## Pt4AuCu (space group P4/mmm)
GGA-PBEsol results
remark: without LO-TO splitting
highest phonon wavenumber at q = 0 (without LO–TO splitting): 233 cm^-1

## CoNiGe (space group P6̄2m)
r²SCAN results
formation enthalpy: -0.03 eV per atom

## BaMgAu₂Al₂(112̄0) slab (space group P3̄m1), film thickness 6.7 Å
PET-MAD-S 1.6 (machine-learned potential) results
E_surf: 0.93 J/m²

## CuNiO₂(1 0 0) slab (space group C2/m), film thickness 9.7 Å
r²SCAN results
remark: doubtful
net magnetization: 0.25 Bohr magnetons per atom

## AlB₂PAs₂(1 0 0) slab (space group Imm2), film thickness 7.0 Å
HSE results
valence band maximum below the vacuum level: 5.94 eV

## Y5SnS4 (space group I4/m), (100) surface, 13.3 Å film
r²SCAN+D3(BJ)-ATM results
E_surf: 0.99 J/m²

## PdNi₂Ge₂(0 1 0) slab (space group Pm), film thickness 9.2 Å
r²SCAN results
nearest-neighbor distance averaged over all atoms: 2.374 Å
extent of the slab's atomic coordinates along the surface normal: 7.724 Å
minimum atomic pair distance r_min: 2.326 Å

## NbRh (space group P4/mmm), Sc atom occupying a Nb lattice site, 1/16 substitution
r²SCAN+rVV10 results
DOS near E_F (about ±0.4 eV): 0.824 states/eV per atom

## Cs₃F₂Cl(112̄0) slab (space group P3̄m1), film thickness 11.0 Å
optB88-vdW results
valence band maximum below the vacuum level: 5.16 eV

## MgZn7O8 (space group I-4m2)
HSE results
calculated max. energy gap near E_F: 2.651 eV
calculated ε(lowest unoccupied) − ε(highest occupied): 2.651 eV

## Ir₃PtGa₄ (space group P4/mmm)
GGA-PBEsol results
DOS near E_F (about ±0.4 eV): 0.260 states/eV per atom

## AuAg15In4 (space group P4/mmm), Ga substituting for In (site 2 of 2), 1 in 8
r²SCAN results
cell length a: 4.163 Å
cell length c: 20.77 Å
ΔV_atom/V_atom: -0.747 %

## ZrPtSSe₃ (space group Pm), neutral S antisite on the Pt site, vs. pure elements, 24 atoms/cell
vdW-DF-cx results
remark: doubtful: it includes the strain energy of another functional's geometry
formation energy: 2.01 eV

## Zr₃TiFe₄H₄ (space group Fmm2)
r²SCAN results
remark: doubtful: the cells may be in different spin or electronic states, so their differences needn't come from the stated change
mean atomic volume: 11.3 Å³ per atom

## Sc3RuGa3Ge2 (space group P31m)
HSEsol results
DOS near E_F (about ±0.4 eV): 0.182 states/eV per atom

## MgHgSe2 (space group Cm), (010) surface, 4.3 Å film
LDA results
valence band maximum below the vacuum level: 6.14 eV